DFT results

optB88-vdW//r2SCAN+rVV10 gives the reaction [C4H9S]* + Y(MeCp)3 → MeCp* + [C4H9S]Y(MeCp)2 (Y(MeCp)3 = tris(methylcyclopentadienyl)yttrium) at a full inhibitor layer of butanethiol (bound by BuSH + OH* → C4H9S* + H2O; 3.3 per nm²) on amorphous HfO2 film surface with an areal OH density of 6.7/nm² (supercell area of 1.19 nm²) (remark: not checked against measurements; crowded by its periodic images; from a constrained structure, not a true saddle; one patch of a glass that a learned potential made) a barrier height measured from the adsorbed state of 1.43 eV.